When LaNi4Sb12 (No. 204) is calculated with r²SCAN, the nearest neighbours (Ni–Sb) is 2.59 Å and the nearest neighbours (La–Sb) is 3.46 Å. When Ga2Pd7Sr3 (No. 166) is calculated with r²SCAN, the nearest neighbours (Pd–Ga) is 2.51 Å, the nearest neighbours (Pd–Pd) is 2.80 Å, the nearest neighbours (Sr–Ga) is 3.27 Å and the nearest neighbours (Sr–Pd) is 3.27 Å.